{"formula": "orthorhombic Ni1 Pt2 Si1", "sg": "Fmmm, no. 69", "xc": "MS1", "remark": "doubtful: it includes the strain energy of another functional's geometry", "E_f [eV per atom]": -0.5}
{"formula": "orthorhombic S1 Sn1 Te1", "sg": "I212121, no. 24", "xc": "HSE06", "computed min. direct gap [eV]": 1.790}
{"formula": "tetragonal Fe7 Ga1", "sg": "I4/mmm, no. 139", "xc": "r2SCAN", "average volume per atom [Å³ per atom]": 12}
{"formula": "monoclinic As1 Bi1 Co2 S2", "sg": "P21, no. 4", "xc": "vdW-DF-C09", "remark": "doubtful: it includes the strain energy of another functional's geometry", "E_f [eV per atom]": -0.4}
{"formula": "Mn2PtIn", "sg": "F-43m", "xc": "MACE-MPA-0 (machine-learned potential)", "polycrystalline shear modulus in the Voigt-Reuss-Hill approximation [GPa]": 26.78, "Young's modulus (Voigt–Reuss–Hill average) [GPa]": 75.13, "c11 [GPa]": 132.7, "c12 [GPa]": 127.1, "c44 [GPa]": 76.38, "Poisson's ratio (Voigt–Reuss–Hill average)": 0.403}
{"formula": "Au2SnBi", "sg": "Pmmn", "xc": "PBEsol", "remark": "doubtful: the average over energy may be far from the value at the Fermi level itself, and can even change the other way", "density of states N(E) averaged over approximately E_F ± 0.2 eV [states/eV per atom]": 0.425}
{"formula": "orthorhombic Ba1 Cu1 Si2", "sg": "Cmcm, no. 63", "xc": "PET-OMat-S (machine-learned potential)", "lowest optical phonon frequency at Γ (imaginary shown as negative) [cm^-1]": -78.52}
{"formula": "tetragonal Si1 Sn1", "sg": "I-4, no. 82", "xc": "HSE06", "computed energy band gap [eV]": 1.0}
{"formula": "cubic Ag7 Ir1", "sg": "Fm-3m, no. 225", "case": "at 3 gigapascals", "xc": "r2SCAN", "average volume per atom [Å³ per atom]": 16}
{"formula": "tetragonal niobium tetrafluoride (NbF4)", "sg": "I4/mmm, no. 139", "case": "biaxial ε_∥ = +3%, (001) plane", "xc": "PBEsol+DMFT", "computed energy band gap [eV]": 1.2}
{"formula": "orthorhombic Cl4 Cu2 Mg1", "sg": "Aem2, no. 39", "xc": "PBEsol", "mass density [g/cc]": 3.218, "⟨d_NN⟩ [Å]": 2.280, "unit-cell parameter a [Å]": 7.411, "cell parameter along the b axis [Å]": 7.695, "lattice parameter c [Å]": 10.61}
{"formula": "tau-manganese aluminum", "xc": "PBEsol", "bulk modulus K [GPa]": 146}